When the intermediate formed during Al–N scission of the AlN model cluster AlCl₂(H₂O)-NH₂ by aqueous HCl (3 further explicit waters, etchant at 1 mol/L, its parts already together, a path on which the metal first binds the new group; at this point: with the bond whole and a new group other than water on the metal) is calculated with ωB97M-V/SMD//B3LYP-D4, the Al-N Wiberg bond order (bond to the leaving group) is 0.37, the intrinsic atomic orbital charge on the central Al is 1.10 e and the intrinsic atomic orbital charge on the leaving N is -0.80 e.